Simulation summary

Crystal; Space group; Case; Functional; Remark; Result
Si; -; selenium–boron complex (Se_Si–B_Si), energetically preferred configuration in each charge state; r²SCAN; -; "donor level (+/0) above E_v 0.52 eV; linear pressure coefficient of ε(+1/0) − E_VBM -5 meV/GPa; pressure coefficient of E_C − ε(+1/0) -13 meV/GPa"
zinc-blende GaAs; F-43m; Ga on As's site next to S on As's site, in its lowest form at each charge; DD-r2SCAN; -; "acceptor level (0/-) above E_v 0.51 eV; linear pressure coefficient of ε(0/-1) − E_VBM 4 meV/GPa; pressure coefficient of E_C − ε(0/-1) 110 meV/GPa"
an extra Rh atom in amorphous MgAl2O4; -; mean over cells' lowest sites; r2SCAN+rVV10 on r2SCAN geometries; "not checked against measurements; a learned potential made the glass"; "triple donor level (3+/2+) above E_v 0.76 eV; double donor level (2+/+) above E_v 1.48 eV; donor level (+/0) above E_v 2.51 eV; acceptor level (0/-) above E_v 2.79 eV"
Fe substituting for Mo next to O substituting for S in free-standing single-layer 2H-MoS2; -; -; HSE; such values missed their lab check; "donor level (+/0) above E_v 0.21 eV; donor level (+/0) below E_c 2.02 eV; vacuum-aligned ε(+1/0) -6.17 eV; acceptor level (0/-) above E_v 1.34 eV; acceptor level (0/-) below E_c 0.88 eV; vacuum-aligned ε(0/-1) -5.03 eV"